Simulation summary

When WPt7 (I4/mmm, No. 139) is calculated with r2SCAN, the density of states within about 0.2 eV of the Fermi energy is 0.979 states/eV per atom. When La2Rh3Cd (R-3m, No. 166) (using the La2Rh3Zn cell parameters) is calculated with r2SCAN, the density of states within about 0.2 eV of the Fermi energy is 0.466 states/eV per atom, the arithmetic mean of the Voigt and Reuss shear moduli is 46.23 GPa, the E_Hill is 125.6 GPa, the C11 is 200.2 GPa, the C12 is 82.07 GPa and the C13 is 136.3 GPa.